formula  symmetry  case  functional  out-of-plane strain normal to (0001) [%]
Zr2AlC MAX phase  -  biaxial ε_∥ = -1%, (0001) plane  r2SCAN  0.550
Mg2Cd2Se3Te  P3m1, trigonal  biaxial ε_∥ = +2.4%, (0001) plane  PBE  -1.998
CaZrPd4Bi2  R-3m, rhombohedral  biaxial ε_∥ = +1.5%, (0001) plane  PBEsol  -1.513
Ta3AlC2 MAX phase  -  biaxial ε_∥ = +3.6%, (0001) plane  r2SCAN  -2.907